crystal; case; functional; remark; log10(r/s⁻¹) for barrier crossing per vacant site from the gas at 1 Torr and 25 °C; log10(r/s⁻¹) for barrier crossing per vacant site from the gas at 1 Torr and 250 °C; log10(r/s⁻¹) for barrier crossing per vacant site from the gas at 1 Torr and 600 °C; common logarithm of the rate coefficient in s⁻¹ for crossing the barrier from the adsorbed state at 25 °C; common logarithm of the rate coefficient in s⁻¹ for crossing the barrier from the adsorbed state at 250 °C
hydrogen-passivated Si0.5Ge0.5(100)-2×1 surface with a single H bonded to every dimer atom; etch step (*Ge)(*GeH)(*Si)SiH + H2O(g) → (*Ge)(*GeH)SiH(OH) + *SiH (H2O breaking the Si-Si back bond), initial d(Si–H) = 1.49 Å, d(Si–Si) = 2.36 Å, d(Si–Ge) = 2.40 and 2.45 Å at the reacting Si, 2.36 Å bond cleaved, 1.22 nm² supercell; transition-state theory on rev-vdW-DF2//r2SCAN+rVV10; "r2SCAN+rVV10 missed its lab check on barriers; one random arrangement of the alloy"; -18.3; -9.5; -4.6; -12.2; -2.2